Simulation summary

r2SCAN+rVV10 predicts that a Cl atom (in Cl2Si; bonded to Si) of reacted SiHCl3 (split into Cl2Si (on O and Ru), H (on Ru) and Cl (on Ru)) on Ru(0001)-p(2×2)-O (θ = 1/4, hcp sites) (at a coverage of 0.99/nm²) (remark: other products may be lower) has a bond length Cl-Si of 2.05 Å and a height above the adsorbate-free surface's top heavy atom of 2.7 Å.

r2SCAN+rVV10 gives a Cl atom (bonded to Si, and to Hf of the surface) of intact adsorbed SiMe3Cl on OH-terminated amorphous HfO₂ (6.7 OH nm⁻²) (at a coverage of 0.84/nm²) (remark: one small patch, and a learned potential made the glass) a bond length Cl-Si of 2.12 Å, a bond length Cl-Hf (to the surface) of 3.07 Å and a height above the adsorbate-free surface's top heavy atom of -1.0 Å.

HSE06 at r2SCAN's lattice predicts that a defect pair of interstitial chlorine and selenium at a substitutional site (Clᵢ–Se_{Si}) in diamond cubic Si in Fd3̄m (charge state +1, Cs symmetry) has a bond length Cl-Si (at the defect, 64-site cell, one k-point) of 2.061 Å.

r2SCAN+rVV10 predicts that a Cl atom (bonded to Si and Co of the surface) of reacted TiCl4 (split into Cl3Ti (on Co and Si) and Cl (on Co and Si)) on bare CoSi₂(111) slab whose topmost trilayer is Si–Co–Si (at a coverage of 0.91/nm²) (remark: other products may be lower) has a bond length Cl-Si (to the surface) of 2.13 Å, a bond length Cl-Co (to the surface) of 2.40 Å and a height above the adsorbate-free surface's top heavy atom of 1.7 Å.